Calculated properties

- Na3BS3 in R32: PBE shear modulus of elasticity 8.7 GPa
- tetragonal Mg$_5$O$_4$Te in P4/nmm: r2SCAN+rVV10 shear modulus of elasticity 37 GPa, Young's modulus (Y) 91 GPa
- orthorhombic Co$_2$CrMoB$_6$ in Amm2, treated as non-magnetic: PBE shear modulus of elasticity 171 GPa, Young's modulus (Y) 431 GPa
- monoclinic Na$_2$OHBr in P2$_1$/m: PBE shear modulus of elasticity 4 GPa, Young's modulus (Y) 12 GPa
- tetragonal Rb$_2$GeTe$_5$ in I4/mcm: r2SCAN+rVV10 shear modulus of elasticity 10 GPa, Young's modulus (Y) 26 GPa
- B27 titanium monosilicide: r2SCAN shear modulus of elasticity 106.2 GPa, Young's modulus (Y) 259 GPa; vs experiment: Young's modulus = 214.84 GPa
- orthorhombic AuCa$_2$N in Cmcm: r2SCAN+rVV10 shear modulus of elasticity 36 GPa, Young's modulus (Y) 92 GPa
- trigonal AlMgLiF$_6$ in P-31c: r2SCAN shear modulus of elasticity 59.8 GPa, Young's modulus (Y) 148 GPa
- SrOs2Sb2 in I4/mmm, no spin: r2SCAN shear modulus of elasticity 48 GPa, Young's modulus (Y) 123 GPa
- hexagonal MnTiP in P-62m: r2SCAN shear modulus of elasticity 113 GPa, Young's modulus (Y) 263 GPa
- cubic OsMn in Pm-3m: r2SCAN shear modulus of elasticity 140 GPa, Young's modulus (Y) 355 GPa
- L10 CdPd: r2SCAN shear modulus of elasticity 46 GPa, Young's modulus (Y) 124 GPa